Task: estimate the r2SCAN+rVV10 result for PbI2 monolayer/NbS2.
Answer: Wad (unrelaxed) 0.209 J/m^2, monolayer–substrate separation 3.42 Å, contact work function 6.295 eV and vacuum level (VL) shift due to the added sheet -0.232 eV

Q: What does r2SCAN+rVV10 give for SnSe monolayer/In(101)?
A: The Wad (unrelaxed) is 0.538 J/m^2, the monolayer–substrate separation is 3.122 Å, the contact work function is 3.947 eV and the vacuum level (VL) shift due to the added sheet is 0.028 eV.

Task: estimate the r2SCAN+rVV10 result for HfSe2 monolayer/ZrN(100).
Answer: Wad (unrelaxed) 1.478 J/m^2, monolayer–substrate separation 2.819 Å, contact work function 2.203 eV and vacuum level (VL) shift due to the added sheet 2.540 eV

Task: estimate the r2SCAN+rVV10 result for monolayer MoS2 on Sn(100).
Answer: Wad (unrelaxed) 0.405 J/m^2, monolayer–substrate separation 3.291 Å, contact work function 4.237 eV and vacuum level (VL) shift due to the added sheet 0.432 eV